DFT results

formula, space group, system, functional, remark, result
"bare cubic TaN(100), distorted", -, "N atom (bonded to 2 C and Hf, and to Ta of the surface; one of 3 alike) of intact adsorbed HfCp(NMe2)3, coverage 0.65 per nm²", RPBE ΔSCF on r²SCAN+rVV10 geometries, "not checked against measurements; the thin slab distorts; the surface is metastable, as it has a lower form; the slab is probably too thin, so it may be 0.4 eV off; a bond of the surface opens", N 1s XPS chemical shift vs. gas-phase Hf(C5H5)[N(CH3)2]3 (N bonded to 2 C and Hf) after adding the surface's pre-adsorption work function -0.72 eV
uncovered (110) face of molybdenum, -, "N atom (bonded to 2 C and Sn; one of 2 alike) of intact adsorbed Sn(NMe2)4, 0.89 nm⁻² coverage", RPBE ΔSCF on r²SCAN+rVV10 geometries, "not checked against measurements; at best metastable, as a reacted form is lower", vacuum-referenced N 1s binding-energy shift (using the adsorbate-free surface work function) relative to N bonded to 2 C and Sn in gaseous Sn(NMe2)4 -1.23 eV
amorphous HfO2 with 6.7 F per nm², -, "N atom (bonded to 2 C and Si, and to Hf of the surface) of intact adsorbed SiMe3(NMe2), coverage 0.84 per nm²", HSE06 ΔSCF on r²SCAN+rVV10 geometries, "not checked against measurements; one small patch, and a learned potential made the glass; the surface is metastable, as it has a lower form", ΔEB(N 1s) relative to N bound to one Si and 2 C in gaseous (CH3)3SiN(CH3)2 1.20 eV
NiAl(110) (clean surface), -, "N atom (bonded to 2 C and Sn, and to Al of the surface; N-C 1.47 Å, N-Sn 2.24 Å, N-surface Al 2.08 Å) of intact adsorbed Sn(NMe2)4, 1.08 nm⁻² coverage", r²SCAN ΔSCF on r²SCAN+rVV10 geometries, "not checked against measurements; partly dissociated, with a bond stretched by over 18%", "vacuum-referenced N 1s binding-energy shift (using the adsorbate-free surface work function) relative to N bonded to 2 C and Sn in gaseous Sn(NMe2)4 0.10 eV; initial-state component of the N 1s chemical shift with respect to nitrogen bonded to 2 C and one Sn in gaseous tetrakis(dimethylamino)tin, after adding the work function of the surface before adsorption 2.22 eV; final-state (screening) part of the N 1s shift (relative to N bonded to 2 C and Sn in gaseous Sn(NMe2)4, after adding the adsorbate-free surface's work function) -2.12 eV"
β-Si₃N₄, -, "complex formed by a carbon substitutional on silicon and a germanium substitutional on silicon (CSi–GeSi), charge -2, atom: N with 1 C at 1.48 Å, 1 Si at 1.72 Å and 1 Ge at 1.86 Å, 1.5 Å from the defect", r²SCAN ΔSCF, such values missed their lab check, N 1s core-level shift relative to the same site in the perfect crystal -0.82 eV; N 1s BE shift referenced to the mean over N sites in the pristine host -0.72 eV; initial-state N 1s binding-energy shift with respect to the corresponding site in the pristine crystal -0.47 eV; core-hole screening component of the nitrogen 1s XPS chemical shift vs. the same crystallographic site in the defect-free crystal -0.35 eV
SiO₂/Si₃N₄ (model 2), -, N atom (bonded to 3 Si at 1.75 to 1.79 Å; 1.8 Å from the defect's centre; 1.3 Å into the amorphous Si3N4 from the interface) at a Si dangling bond (backed by three N) (charge 0; spin moment 1 μB; 2.4 Å into the amorphous Si3N4 from the interface) in a stack, PBEsol ΔSCF on HSE06 geometries, atoms' shifts narrowly missed their lab check; one small model of the interface; the mean of any spin-split line, N 1s binding energy shift with respect to the same atom without the defect -0.03 eV
a-SiO₂ (4.1 OH/nm²), -, "N atom (in a molecule with no bond to the surface; bonded to 2 C and Mo; one of 4 alike) of intact adsorbed Mo(NMe2)4, 0.69 nm⁻² coverage", HSE06 ΔSCF on r²SCAN+rVV10 geometries, "not checked against measurements; one small patch, and a learned potential made the glass; the surface is metastable, as it has a lower form; at best metastable, as a reacted form is lower", core-level N 1s binding-energy shift (relative to N bonded to 2 C and Mo in gaseous Mo(NMe2)4) 0.55 eV
Ge, -, "complex formed by a substitutional aluminum atom and a substitutional nitrogen atom (AlGe–NGe), at the measured lattice, charge 0, atom: N with 1 Al at 2.01 Å and 3 Ge at 2.11 to 2.12 Å, part of the defect", r²SCAN ΔSCF, "such values missed their lab check; one k-point can split like atoms by about 0.3 eV; less sure, as charge may have moved towards the hole", N 1s core-level binding energy shift relative to substitutional N on the Ge site in charge state -1 1.29 eV; final-state component of the N 1s CLS (vs. N_Ge with q = -1) -0.18 eV
Si₃N₄/GaN(1-100) interface, -, mean line of the regular N atoms inside the amorphous Si3N4 in a stack, PBEsol ΔSCF on HSE06 geometries, one small model of the interface; includes this model's interface dipole, N 1s binding energy shift relative to the average inside the GaN layer -0.33 eV
"Si(100)-(2×1) with every dimer capped by one OH and one H, the OH groups aligned on one side of the row", -, "N atom (in C5H9N2, which has no bond to the surface; bonded to 3 C; one of 2 alike) of reacted 1,3-dimethylimidazol-2-ylidene (turned into C5H9N2 (with H from the slab, with no bond to the surface)), 0.85 nm⁻² coverage", PBEsol ΔSCF on r²SCAN+rVV10 geometries, "not checked against measurements; other products may be lower; less sure, as electrons probably drifted into a level that the hole pulls down", core-level N 1s binding-energy shift (relative to N bonded to 3 C in gaseous IMe) 0.87 eV
MgO, -, "complex formed by a nitrogen substitutional on oxygen and a hydrogen interstitial defect (N_O–Hᵢ), charge 0, atom: N with 1 H at 1.01 Å and 6 Mg at 2.10 to 2.21 Å, part of the defect", PBEsol ΔSCF on r²SCAN geometries, such values missed their lab check, N 1s core-level binding energy shift relative to substitutional N on the O site in charge state -1 2.67 eV
Si₃N₄/Al₀.₂₅Ga₀.₇₅N structure with polar interfaces, -, N atom (bonded to 3 Si at 1.76 to 1.82 Å; 3.3 Å from the defect's centre; 1.5 Å into the amorphous Si3N4 from the interface at the N face (000-1) of Al0.25Ga0.75N) at an N vacancy (charge +1; 1.4 Å into the amorphous Si3N4 from the interface at the N face (000-1) of Al0.25Ga0.75N) in a stack, r²SCAN ΔSCF on HSE06 geometries, atoms' shifts narrowly missed their lab check; one small model of the interface; atoms move off their sites, N 1s binding energy shift with respect to the same atom without the defect 0.13 eV
beta-Ga₂O₃, -, "nitrogen interstitial defect (Nᵢ), charge -1, on the O site with 3 Ga at 1.84 to 1.94 Å, atom: N with 1 O at 1.44 Å and 3 Ga at 1.91 to 1.99 Å, part of the defect", PBEsol ΔSCF on r²SCAN geometries, such values missed their lab check, N 1s core-level binding energy shift relative to substitutional N on the O site in charge state -1 2.34 eV
bixbyite In₂O₃, #206, "complex formed by a nitrogen substitutional on oxygen and an oxygen vacancy defect (NO–VO), charge +1, atom: N with 4 In at 2.10 to 2.23 Å, part of the defect", r²SCAN ΔSCF, such values missed their lab check, N 1s core-level binding energy shift relative to substitutional N on the O site in charge state -1 1.35 eV; initial-state contribution to the N 1s core-level shift relative to substitutional N on the O site in charge state -1 1.45 eV; final-state component of the N 1s CLS (vs. N_O with q = -1) -0.10 eV
monoclinic HfO₂(010) slab contacted on both sides by TiN(001), -, N atom (bonded to 5 Ti at 2.06 to 2.15 Å and 1 Y at 2.87 Å; bonded to the added Y; in the electrode's outer plane) at Y on Hf's site (2.8 Å into the monoclinic HfO2(010) from the electrode's outer plane) in a stack, PBEsol ΔSCF on r²SCAN geometries, "atoms' shifts narrowly missed their lab check; one small model of the interface; the stack has a lower, rebuilt form", "N 1s binding energy shift with respect to the same atom without the defect -0.01 eV; initial-state part of the defect-induced N 1s BE shift (same atom, with vs. without the defect) -0.01 eV; final-state term of ΔEB(N 1s) relative to the same atom in the defect-free model 0.00 eV"
"Ru(0001), with a quarter layer of O in hcp hollows (2×2)", -, "N atom (in C6H18N3Sn; bonded to 2 C and Sn; N-C 1.45 Å, N-Sn 2.06 Å) of reacted Sn(NMe2)4 (split into C6H18N3Sn (on Ru) and C2H6N (on Ru)), coverage 0.99 per nm²", r²SCAN ΔSCF on r²SCAN+rVV10 geometries, not checked against measurements; other products may be lower, "vacuum-referenced N 1s binding-energy shift (using the adsorbate-free surface work function) relative to N bonded to 2 C and Sn in gaseous Sn(NMe2)4 -0.58 eV; initial-state component of the N 1s chemical shift with respect to nitrogen bonded to 2 C and one Sn in gaseous tetrakis(dimethylamino)tin, after adding the work function of the surface before adsorption 1.28 eV; final-state (screening) part of the N 1s shift (relative to N bonded to 2 C and Sn in gaseous Sn(NMe2)4, after adding the adsorbate-free surface's work function) -1.86 eV"
bare hexagonal La2O3(0001), -, "N atom (in C2H6N; bonded to 2 C, and to 2 La of the surface) of the adsorbed product of the step SiMe3(NMe2) → SiMe3* + NMe2*, coverage 0.83 per nm²", r²SCAN ΔSCF on r²SCAN+rVV10 geometries, "not checked against measurements; the product may have lower forms; a little less sure, as it converged slowly", "ΔEB(N 1s) relative to N bound to one Si and 2 C in gaseous (CH3)3SiN(CH3)2 -2.12 eV; ΔBE_FS(N 1s) (final-state term, vs N bonded to 2 C and Si in gas-phase Me3SiNMe2) -1.64 eV"
TiN(100) (clean surface), -, "N atom (bonded to 2 C and Hf, and to Ti of the surface; N-C 1.46 to 1.47 Å, N-Hf 2.29 Å, N-surface Ti 2.28 Å; one of 2 alike) of intact adsorbed HfCp(NMe2)3, 0.86 nm⁻² coverage", PBEsol ΔSCF on r²SCAN+rVV10 geometries, not checked against measurements; the hole is probably overscreened in this small cell, N 1s XPS chemical shift vs. gas-phase Hf(C5H5)[N(CH3)2]3 (N bonded to 2 C and Hf) after adding the surface's pre-adsorption work function -1.05 eV
uncovered (110) face of tungsten, -, "N atom (in C4H12N2Sn; bonded to 2 C and Sn, and to W of the surface) of reacted Sn(NMe2)4 (split into C4H12N2Sn (on W) and 2 × C2H6N (on W)), 0.88 nm⁻² coverage", r²SCAN ΔSCF on r²SCAN+rVV10 geometries, not checked against measurements; other products may be lower, "vacuum-referenced N 1s binding-energy shift (using the adsorbate-free surface work function) relative to N bonded to 2 C and Sn in gaseous Sn(NMe2)4 0.02 eV; initial-state component of the N 1s chemical shift with respect to nitrogen bonded to 2 C and one Sn in gaseous tetrakis(dimethylamino)tin, after adding the work function of the surface before adsorption 2.36 eV; final-state (screening) part of the N 1s shift (relative to N bonded to 2 C and Sn in gaseous Sn(NMe2)4, after adding the adsorbate-free surface's work function) -2.34 eV"
a-InGaZnO₄ (6.9 OH/nm²), -, "N atom (in C8H25N4Zr; bonded to H, 2 C and Zr) of reacted Zr(NMe2)4 (turned into C8H25N4Zr (with H from the slab, on Ga and O)), 0.86 nm⁻² coverage", HSE06 ΔSCF on r²SCAN+rVV10 geometries, "not checked against measurements; one small patch, and a learned potential made the glass; the surface is metastable, as it has a lower form; other products may be lower", core-level shift (CLS) of N 1s relative to N with 2 C and one Zr as bonded neighbours in the isolated Zr(NMe2)4 molecule 2.07 eV
4H-SiC, -, "complex formed by a nitrogen substitutional on carbon and a nitrogen interstitial defect (N_C–Nᵢ), 4H polytype, charge 0, on the C site with 4 Si at 1.88 to 1.90 Å, atom: N with 1 N at 1.41 Å and 2 Si at 1.71 Å, part of the defect", r²SCAN ΔSCF, such values missed their lab check, N 1s core-level binding energy shift relative to substitutional N on the C site in charge state +1 -1.54 eV; initial-state contribution to the N 1s core-level shift relative to substitutional N on the C site in charge state +1 -2.03 eV; final-state component of the N 1s CLS (vs. N_C with q = +1) 0.49 eV
amorphous Al2O3 with 7.2 OH per nm², -, "N atom (bonded to C and N, and to Al of the surface) of intact adsorbed 1,2,4-triazole, coverage 0.90 per nm²", PBEsol ΔSCF on r²SCAN+rVV10 geometries, "not checked against measurements; one small patch, and a learned potential made the glass; the surface is metastable, as it has a lower form", core-level N 1s binding-energy shift (relative to N bonded to C and N in gaseous triazole) 0.20 eV
AlN, -, "scandium substitutional on aluminum (ScAl), charge 0, atom: N with 4 Al at 1.91 to 1.93 Å, 3.0 Å from the defect", PBEsol ΔSCF on r²SCAN geometries, such values missed their lab check, N 1s XPS chemical shift relative to the defect-free host 0.18 eV
GaN, -, "complex formed by an arsenic substitutional on nitrogen and a hydrogen interstitial defect (As_N–Hᵢ), charge -1, atom: N with 4 Ga at 1.91 to 1.99 Å, 2.4 Å from the defect", PBEsol ΔSCF on r²SCAN geometries, such values missed their lab check, N 1s XPS chemical shift relative to the defect-free host -0.91 eV